First-principles data

| Formula | Space group | Case | Theory | Remark | Result |
|---|---|---|---|---|---|
| Ca<sub>3</sub>RhGa<sub>3</sub>Ge<sub>2</sub> | #189 | neutral Vac<sub>Ge</sub>, 27-atom supercell, referenced to the pure elements | DFT-HSE06 | doubtful: it includes the strain energy of another functional's geometry | energy of formation 0.97 eV |
| Sc<sub>5</sub>Co<sub>4</sub>Cu (110) | #123 | thickness t = 8.7 Å | optB88-vdW | - | mean density of states in a window of roughly ±0.2 eV centred on E<sub>F</sub> 0.911 states/eV per atom |
| Ru₃IrNiAl₅ | No. 99 | platinum substituting for nickel, substituted fraction x = 1/4 | AM05 | doubtful: it includes the strain energy of another functional's geometry | substitution energy -0.80 eV |
| TiNiGe | - | (110)-oriented slab, ≈8-Å-thick layer, indices in the ordered crystal's lattice basis | DFT-PBEsol | - | ionization energy 4.17 eV |
| NbMnAu<sub>2</sub> | #123 | neutral Nb<sub>i</sub>, 32-atom supercell, referenced to the pure elements | MACE-MPA-0 (machine-learned potential) | - | energy of formation 3.35 eV |
| MgMn<sub>2</sub>O<sub>8</sub> | - | Re<sub>Mn</sub> in a sheet, substitution level 1/6 | DFT-PBEsol | doubtful | ionization energy 8.49 eV |
| Fe<sub>6</sub>Pd<sub>8</sub>CoNi | #65 | - | DFT-r2SCAN | - | magnetic moment 1.53 μ_B/atom |
| Ti<sub>2</sub>RuNiGe<sub>2</sub> (100) | #31 | thickness t = 3.8 Å | DFT-HSE06 | - | mean density of states in a window of roughly ±0.2 eV centred on E<sub>F</sub> 0.416 states/eV per atom |
| Cs<sub>2</sub>FeF<sub>6</sub> | #164 | - | DFT-r2SCAN | - | magnetic moment 0.44 μ_B/atom |
| cadmium(II) iodide | #164 | atomically thin sheet, 4-layer slab | rVV10 | - | ionization energy 6.38 eV |
| ordered W<sub>0.5</sub>Mo<sub>0.5</sub>Ge<sub>2</sub> (110) | #123 | thickness t = 11.7 Å | DFT-HSE06 | - | electron work function 4.23 eV |
| CaHOAt (010) | #12 | thickness t = 6.2 Å | DFT-HSE06 | - | slab thickness between the outermost nuclei 5.311 angstrom; smallest interatomic separation 0.959 angstrom |